DFT results

crystal; symmetry; theory; remark; result
RbYbSe₂; P6₃/mmc; r2SCAN meta-GGA; 4f levels left out; "G_Hill 25.88 GPa; polycrystalline Young's modulus (Hill) 64.27 GPa; stiffness matrix element C11 78.06 GPa; stiffness matrix element C12 25.75 GPa; stiffness matrix element C13 22.40 GPa"
Si2CN4; Aea2; HSE06 hybrid DFT; -; electron effective mass m* 0.93 m0
Ca2ZrO4; I4/mmm; HSE06 hybrid DFT; -; theoretical energy band gap 4.66 eV
Na₂LiTiCl₆; P3̄m1; SevenNet-0 (machine-learned potential); -; softest optical mode frequency at q = 0 (negative if unstable) -56.32 cm⁻¹